Calculated properties

rVV10 gives a sheet of Ti2CTe2 (I4/mmm) (1 layer) a density of electronic states g(E) within roughly 0.2 eV on either side of the Fermi level of 1.041 states/eV per atom. optB88-vdW gives a sheet of TiSnS2Se2 (C2/m) (1 layer) a density of electronic states g(E) within roughly 0.2 eV on either side of the Fermi level of 0.223 states/eV per atom. DFT-PBEsol predicts that TiN (001) (t_film = 10.6 Å) has a density of electronic states g(E) within roughly 0.2 eV on either side of the Fermi level of 0.437 states/eV per atom. DFT-PBEsol gives the (10-10) surface of ScNbC2 (R-3m) (5.5 Å film) a density of electronic states g(E) within roughly 0.2 eV on either side of the Fermi level of 0.724 states/eV per atom.